Calculated properties

According to r2SCAN+D4, bismuth zinc titanate (space group Cm) has a shear modulus of 21 GPa and a Young's modulus of 51 GPa.
At the r2SCAN+rVV10 level, Mn2LiCsP2 (space group P4/nmm) shows a shear modulus of 28 GPa and a Young's modulus of 64 GPa.
According to r2SCAN+U, V3Mg4O7 (space group R-3) has a shear modulus of 122 GPa and a Young's modulus of 297 GPa.
According to r2SCAN+U, zinc cobaltite (space group Fd-3m) has a shear modulus of 94 GPa and a Young's modulus of 248 GPa.
According to r2SCAN+U, barium manganese fluoride (space group Cmc21) has a shear modulus of 24 GPa and a Young's modulus of 62 GPa.
At the r2SCAN+U level, CrOsO4 (space group Pnc2) shows a shear modulus of 116 GPa and a Young's modulus of 299 GPa.
At the r2SCAN level, Fe2MnV4 (space group P4/mmm) shows a shear modulus of 89 GPa and a Young's modulus of 205 GPa.
According to r2SCAN+U, V4MnO5 (space group P63/mmc) has a shear modulus of 91 GPa and a Young's modulus of 234 GPa.
At the r2SCAN+rVV10 level, Cs2Ba3Bi4 (space group P21/c) shows a shear modulus of 14 GPa and a Young's modulus of 34 GPa.
According to r2SCAN+U, AlVO4B (space group Pnma) has a shear modulus of 79 GPa and a Young's modulus of 206 GPa.
At the r2SCAN+U level, FeCuLa2O6 (space group P21/c) shows a shear modulus of 79 GPa and a Young's modulus of 203 GPa.
At the r2SCAN+rVV10 level, ReN2H8O3 (space group P1) shows a shear modulus of 40 GPa and a Young's modulus of 98 GPa.
According to r2SCAN+U, AgNi3Fe2O10B2 (space group P21/c) has a shear modulus of 71 GPa and a Young's modulus of 188 GPa.
According to r2SCAN, CoNbB (space group Pmma) has a shear modulus of 165 GPa and a Young's modulus of 407 GPa.
At the PBEsol level, Ta2HfN4H2 (space group P-3m1) shows a shear modulus of 84.4 GPa and a Young's modulus of 201 GPa.
At the r2SCAN+rVV10 level, Bi2Ga4SrSb2 (space group P-3m1) shows a shear modulus of 27 GPa and a Young's modulus of 69 GPa.
At the r2SCAN level, Mn6Nb6GeSi5 (space group P-62m) shows a shear modulus of 104 GPa and a Young's modulus of 255 GPa.
According to r2SCAN, YScAl2O6 (space group I41/a) has a shear modulus of 97 GPa and a Young's modulus of 245 GPa.
At the r2SCAN+rVV10 level, InZn2AgSe4 (space group Pc) shows a shear modulus of 20 GPa and a Young's modulus of 53 GPa.
At the r2SCAN level, W5Si (space group P4/nmm) shows a shear modulus of 169.3 GPa and a Young's modulus of 428 GPa.
According to r2SCAN+rVV10, Cr2MgTe4 (space group Fd-3m) has a shear modulus of 22 GPa and a Young's modulus of 58 GPa.
At the r2SCAN level, InTi3S6 (space group P-31m) shows a shear modulus of 20 GPa and a Young's modulus of 49 GPa.
According to r2SCAN+rVV10, MoYB4 (space group Pbam) has a shear modulus of 202 GPa and a Young's modulus of 466 GPa.
According to r2SCAN, IrV2O6 (space group P42/mnm) has a shear modulus of 99 GPa and a Young's modulus of 264 GPa.